Computed values

Calculations on Ag5Nb (P4/mmm, No. 123) with r2SCAN+rVV10 yield a density of states N(E) averaged over approximately E_F ± 0.2 eV of 0.515 states/eV per atom.
With BEEF-vdW, we obtain for Nb2TaC2 (R-3m, No. 166) a density of states N(E) averaged over approximately E_F ± 0.2 eV of 0.381 states/eV per atom.
With LDA, we obtain for NiPTe (P3m1, No. 156) a density of states N(E) averaged over approximately E_F ± 0.2 eV of 0.420 states/eV per atom and a mean Fermi velocity ⟨v_F⟩ of 7.443 10⁵ m/s.
Calculations on YNiBi (P63/mmc) with r2SCAN (remark: doubtful: the k-mesh, or the interpolation on it, may be too coarse) yield a density of states N(E) averaged over approximately E_F ± 0.2 eV of 0.360 states/eV per atom.
Calculations on CuCoW2 (Pmm2, No. 25) with LDA yield a density of states N(E) averaged over approximately E_F ± 0.2 eV of 0.797 states/eV per atom and a mean Fermi velocity ⟨v_F⟩ of 3.346 10⁵ m/s.
Calculations on In2Au3Ti (P4/mmm, No. 123) with AM05 yield a density of states N(E) averaged over approximately E_F ± 0.2 eV of 0.506 states/eV per atom, a degree of spin polarisation around E_F of 8.87 % and a highest spin magnetic moment among all atomic sites of 0.687 μ_B.
Calculations on PtAl (P4/mmm, No. 123) with PBEsol yield a density of states N(E) averaged over approximately E_F ± 0.2 eV of 0.335 states/eV per atom.
Calculations on Ga2Ni2Ge (P-3m1, No. 164) with r2SCAN yield a density of states N(E) averaged over approximately E_F ± 0.2 eV of 0.263 states/eV per atom, a Drude ħω_p (rms average over x, y and z) of 5.163 eV, an in-plane Drude plasma frequency of 5.706 eV, a ħω_p,c of 3.855 eV, an orientationally averaged ρλ figure of merit of 13.93 10⁻¹⁶ Ω m² and a ρ_0λ within the basal plane of 11.84 10⁻¹⁶ Ω m².